When an Ag-on-Te substitution (Ag_Te) in hexagonal gallium(II) telluride (1 in 16) is calculated with PET-OMat-S+D3(BJ) (machine-learned potential), the substitution energy is 2.17 eV.
We ran OFR2 on a Pt-on-Rh substitution (Pt_Rh) in RhTaO4 in P2/c, monoclinic (1 in 4) (remark: doubtful: it includes the strain energy of another functional's geometry) and found that its substitution energy is 1.91 eV.
When a Co-on-Ir substitution (Co_Ir) (site 2 of 2) in Zr4MoIr3 in I4/mmm, tetragonal (1 in 12) is calculated with DFT (PBEsol), the substitution energy is 1.12 eV.
When Ga substituting for Ge (site 2 of 3) in Ge3Zr2TiO9 in P3 (1 in 9) is calculated with hybrid DFT (HSE06), the substitution energy is 0.48 eV.
We ran DFT (r2SCAN) on a S-on-O substitution (S_O) (site 3 of 4) in Ba2WO5 in Pnma, orthorhombic (1 in 20) and found that its substitution energy is 3.14 eV.
We ran DFT (r2SCAN) on an As-on-P substitution (As_P) in SrMgPd5P2 in P4/mmm, tetragonal (1 in 8) and found that its substitution energy is 0.40 eV.
We ran hybrid DFT (HSE06) on a Bi-on-W substitution (Bi_W) in WCrO4 in Cmmm, orthorhombic (1 in 4) (remark: not the ground state; doubtful: the cells may be in different spin or electronic states, so their differences needn't come from the stated change) and found that its substitution energy is 3.00 eV.
We ran vdW-DF3-opt2 on Sn substituting for Pt (site 3 of 3) in Pt3Al in P4/mbm (1 in 24) (remark: doubtful: it includes the strain energy of another functional's geometry) and found that its substitution energy is -0.08 eV.
When an As-on-S substitution (As_S) (site 2 of 3) in Y3CuSiS7 in P63, hexagonal (1 in 14) is calculated with hybrid DFT (HSE06), the substitution energy is 2.88 eV.
When an Al-on-Ga substitution (Al_Ga) in Rh2Ga2Ge in P-3m1, trigonal (1 in 12) is calculated with DFT (r2SCAN), the substitution energy is -0.58 eV.
We ran hybrid DFT (HSE06) on a Cl-on-O substitution (Cl_O) in tetragonal spinel CuRh2O4 (1 in 16) (remark: doubtful: it includes the strain energy of another functional's geometry) and found that its substitution energy is 1.10 eV.
When an Al-on-Si substitution (Al_Si) (site 3 of 9) in ordered Sn0.4375Si0.5625 in Cm, monoclinic (1 in 27) is calculated with DFT (r2SCAN) (remark: doubtful: it includes the strain energy of another functional's geometry), the substitution energy is 0.35 eV.
When a Mg-on-In substitution (Mg_In) in ZrZnInAl in Pmmm, orthorhombic (1 in 8) is calculated with BEEF-vdW (remark: doubtful: it includes the strain energy of another functional's geometry), the substitution energy is -0.22 eV.
When an Ir-on-Pt substitution (Ir_Pt) (next to 12 Pt) in RhPt4 in R-3m, rhombohedral (1 in 28) is calculated with SCAN+rVV10 (remark: doubtful: it includes the strain energy of another functional's geometry), the substitution energy is 0.36 eV.
When a Sn-on-Ge substitution (Sn_Ge) (4-fold site) in Sr2MgAu4Ge3 in C222, orthorhombic (1 in 9) is calculated with DFT-LDA (remark: doubtful: it includes the strain energy of another functional's geometry), the substitution energy is -0.28 eV.
We ran MACE-MPA-0 (machine-learned potential) on a Cd-on-Mg substitution (Cd_Mg) (next to 12 Co, 3 Mg and 1 Nb) in Mg3NbCo8 in P3m1, trigonal (1 in 9) and found that its substitution energy is 0.43 eV.
We ran DFT (PBEsol) on a Si-on-Sn substitution (Si_Sn) in Ruddlesden-Popper barium orthostannate (1 in 5) and found that its substitution energy is -2.32 eV.
We ran MACE-MPA-0+D3(BJ) (machine-learned potential) on a Cd-on-Ga substitution (Cd_Ga) (site 3 of 6) in Ga6TeSe2S3 in P3m1, trigonal (1 in 18) and found that its substitution energy is 0.43 eV.
We ran PET-MAD-S 1.6 (machine-learned potential) on a Sb-on-Si substitution (Sb_Si) in Co3Si2 in P-3m1, trigonal (1 in 12) and found that its substitution energy is 2.86 eV.
We ran r2SCAN+SOC on Zn substituting for Al in hcp Al in P63/mmc (1 in 48) (remark: doubtful) and found that its substitution energy is 0.14 eV.
We ran r2SCAN+D3(BJ)-ATM on Cu substituting for Zn (site 2 of 2) in Zn3Ta2O8 in C2/c (1 in 6) and found that its substitution energy is 2.47 eV.
When Al substituting for Si (site 5 of 6) in Si3GeSn2 in P3m1 (1 in 18) is calculated with MACE-MPA-0 (machine-learned potential), the substitution energy is 0.30 eV.
When a Mn-on-Mg substitution (Mn_Mg) in MgY3Zn4 in R-3m, rhombohedral (1 in 4) is calculated with r2SCAN+rVV10 (remark: doubtful: it includes the strain energy of another functional's geometry), the substitution energy is 0.52 eV.
When Ge substituting for P (site 2 of 3) in GaAl5P6 in P31m (1 in 18) is calculated with MACE-MPA-0 (machine-learned potential), the substitution energy is 1.78 eV.